Task: estimate the r2SCAN+U result for CuZnNiF6 (P42nm).
Answer: theoretical minimum direct energy gap 0.93 eV

Task: estimate the r2SCAN result for Rb2Dy4Cu4S9 (C2/m) (remark: 4f levels left out).
Answer: theoretical minimum direct energy gap 1.23 eV